Simulation summary

At the r²SCAN level, BaLa2Ag [P4mm] shows an atomic volume of 36.9 Å3/atom. According to TM, tetragonal AgGa3 [No. 123] has a DOS near EF (about ±0.2 eV) of 0.386 states/eV per atom and a Fermi velocity averaged over the Fermi surface of 12.48 10⁵ m/s. At the GGA-PBEsol level, rhombohedral GaAlPSb [No. 160] shows an atomic volume of 24.3 Å3/atom. According to rVV10, InAsS3 [C2/m] (remark: doubtful) has a hole eff. mass (directional harmonic avg.) of 0.833 mₑ. According to r²SCAN, tetragonal MnCo2Pd [No. 99] (remark: doubtful: it relaxed to a cell whose proportions differ from the given one's by over 8%) has a magnetization M of 2.01 μ_B/atom. According to PET-OMat-S (machine-learned potential), cubic Ba2TiSnO6 [No. 225] (at 1.5 GPa) has an atomic volume of 13.8 Å3/atom. At the GGA-PBEsol level, monoclinic Sr4Mg2Sb3As [No. 8] (remark: doubtful) shows a static k value of 16.1. According to HSE06+D3(BJ), monoclinic Bi2S2Te [No. 12] has an atomic volume of 27.2 Å3/atom. At the r²SCAN level, monoclinic strontium titanate [No. 11] (uniaxial strain ∥ [001]: -3%) shows a length of lattice vector a of 5.840 Å, a lattice parameter b of 3.907 Å, a lattice parameter c of 7.602 Å, a theoretical density of 3.795 g/cm3, a mean NN distance of 1.941 Å and a d_min(Ti–first shell) of 1.759 Å. As measured, unstrained SrTiO3 (Pm-3m) has a density of 5.12 g/cm³ (293 K). According to r²SCAN, tetragonal Cs2SnCl5I [No. 107] has a lowest optical phonon frequency at Γ (imaginary shown as negative) of 30.91 cm^-1, an average high-frequency dielectric constant of 2.928 and a long-wavelength index of refraction (isotropic average) of 1.711. According to vdW-DF3-opt2, trigonal ZrPt2S5Se [No. 156] has an atomic volume of 19.9 Å3/atom. According to r²SCAN, rhombohedral Cr3N2 [No. 166] has a DOS near EF (about ±0.2 eV) of 0.679 states/eV per atom, a spin polarization around the Fermi energy of 58.61 % and a largest local magnetic moment (spin contribution) of 2.472 μB. At the GGA-PBEsol level, orthorhombic WNbC2 [No. 38] (using the WMoC2 cell parameters) shows a DOS near EF (about ±0.2 eV) of 0.571 states/eV per atom. According to HSE, rhombohedral Ge3Si11 [No. 160] has an electron effective mass m* of 0.25 mₑ. At the MACE-MPA-0 (machine-learned potential) level, Sc2BiSbO8 [Immm] shows a Hill-averaged shear modulus GH of 78.82 GPa, a Hill-averaged Young's modulus of 203.4 GPa, a Poisson's ratio (Hill) of 0.290, a speed of sound (longitudinal, polycrystalline) of 6.713 km s⁻¹, a polycrystalline transverse sound velocity of 3.650 km s⁻¹ and a Debye temperature from elastic constants of 517.8 K. At the HSE level, tetragonal Cu3MoAs2 [No. 115] shows a lowest optical phonon frequency at Γ (imaginary shown as negative) of 66.48 cm^-1.